DFT results

the aqueous cleavage of the Si-O bond of Si(OCH2CH3)3-OCH2CH3 by water, 3 further explicit waters, in pure water, associative path
functional: r2SCAN-D4/SMD//B3LYP-D4
remark: this method missed its lab check
activation free energy at 25 °C (largest rise from the reactants or any earlier minimum): 87.2 kJ mol⁻¹
log10 of the per-bond transition state theory rate in s⁻¹ at 25 °C in pure H2O: -2.5

the aqueous cleavage of the Si-N bond of Si(NH2)2F-NHSiH3 (a cluster model of silicon nitride) by HF with H3O⁺, 3 further explicit waters, etchant at 1 mol/L, its parts already together, an alternative to the lowest path found, associative path
functional: r2SCAN-D4/SMD//B3LYP-D4
remark: this method missed its lab check; ωB97M-V's Si-N barriers are far below those from measured etch rates
activation free energy at 25 °C (largest rise from the reactants or any earlier minimum): 26.8 kJ mol⁻¹

NH3-promoted aqueous Si–Br hydrolysis in Si(SiH3)3–Br (a model cluster for Si after halogen etching), 3 further explicit waters, etchant at 1 mol/L, an alternative to the lowest path found, associative path
functional: ωB97M-V/SMD//B3LYP-D4
remark: this method missed its lab check; rough, as a constrained structure stands in for a saddle
activation free energy at 25 °C (largest rise from the reactants or any earlier minimum): 30.0 kJ mol⁻¹

the aqueous cleavage of the Hf-N bond of Hf(NH2)3-NHHf(NH2)3 (a cluster model of a nitrogen-rich nitride of Hf) by OH⁻, 3 further explicit waters, etchant at 1 mol/L, hydrolysis
functional: ωB97M-V/SMD//B3LYP-D4
remark: this method missed its lab check; the metal has fewer neighbors than in many solids, so may react far more easily than its film; the metal may hold too few waters; ωB97M-V's barriers on metals are below measured ones; forms with a further bridge, which can be much lower, were left out
activation free energy at 25 °C (largest rise from the reactants or any earlier minimum): 54.3 kJ mol⁻¹
log₁₀(k_TST/s⁻¹) per bond (25 °C, [etchant] = 1 M): 3.3

reaction GeH2F-GeH3 + H2O (Ge-Ge cleavage, aqueous, Ge cluster model), 3 further explicit waters, in pure water, an alternative to the lowest path found, associative path
functional: ωB97M-V/C-PCM//B3LYP-D4
remark: this method missed its lab check; rough, as a constrained structure stands in for a saddle; ωB97M-V's barriers for Ge and SiGe are far above those from measured etch rates
activation free energy at 25 °C (largest rise from the reactants or any earlier minimum): 167.0 kJ mol⁻¹

aqueous oxidation of the Si-Si bond of SiH2-SiH2 in the ring SiH2(SiH2)3 (a cluster model of amorphous silicon) by peracetic acid, 3 further explicit waters, etchant at 1 mol/L, an alternative to the lowest path found, one-step oxidation
functional: PBE0-D3(BJ)/SMD//B3LYP-D4
remark: this method missed its lab check
activation free energy at 25 °C (largest rise from the reactants or any earlier minimum): 81.3 kJ mol⁻¹

aqueous cleavage of the Si-O bond of Si(CH=CH2)(OH)2-OSiH3 (a cluster model of a low-k film or a silane's monolayer) by OH⁻, 3 further explicit waters, etchant at 1 mol/L, associative path
functional: LC-ωPBE-D3(BJ)/SMD//B3LYP-D4
remark: this method missed its lab check
activation free energy at 25 °C (largest rise from the reactants or any earlier minimum): 56.7 kJ mol⁻¹
log₁₀(k_TST/s⁻¹) per bond (25 °C, [etchant] = 1 M): 2.9

the aqueous cleavage of the Si-O bond of Si(NH2)(OH)2-OSiH3 (a cluster model of silicon oxynitride) by acid hydrolysis with H3O⁺, 3 further explicit waters, etchant at 1 mol/L, associative path
functional: LC-ωPBE-D3(BJ)/SMD//B3LYP-D4
remark: this method missed its lab check; probably overstates the barrier, as another protonated group would leave first
activation free energy at 25 °C (largest rise from the reactants or any earlier minimum): 31.7 kJ mol⁻¹
log₁₀(k_TST/s⁻¹) per bond (25 °C, [etchant] = 1 M): 7.2